First-principles data

HSE06 predicts that MnCo2Sn (space group Fm-3m) (remark: doubtful; without LO-TO splitting) has a top zone-centre optical mode of 226 cm^-1.
EAM (force field) gives TiTa<sub>2</sub>Mo<sub>3</sub> (space group Cmm2, No. 35) (remark: without LO-TO splitting) a top zone-centre optical mode of 275 cm^-1.
LDA predicts that Sn<sub>5</sub>S<sub>2</sub>Te<sub>3</sub> (space group C2/m, No. 12) (on the lattice of Ge5S2Te3) (remark: without LO-TO splitting) has a top zone-centre optical mode of 253 cm^-1.
LDA predicts that BaSrGe2O6 (space group Fm-3m) (remark: without LO-TO splitting) has a top zone-centre optical mode of 768 cm^-1.
Tersoff (force field) gives SiGe<sub>3</sub> (space group R3m, No. 160) (-1.5% biaxial strain in the (0001) plane) (remark: without LO-TO splitting) a top zone-centre optical mode of 448 cm^-1.
GFN1-xTB (tight binding) predicts that Ag<sub>3</sub>CuCl<sub>4</sub> (space group I-42m, No. 121) (+1.2% biaxial strain in the (100) plane) (remark: without LO-TO splitting) has a top zone-centre optical mode of 246 cm^-1.
PBEsol predicts that Ga<sub>2</sub>AlInAs<sub>3</sub>Sb (space group Cm, No. 8) (+2% biaxial strain in the (100) plane) (remark: without LO-TO splitting) has a top zone-centre optical mode of 332 cm^-1.
HSE06 gives TiS (space group P-6m2, No. 187) (remark: without LO-TO splitting) a top zone-centre optical mode of 396 cm^-1.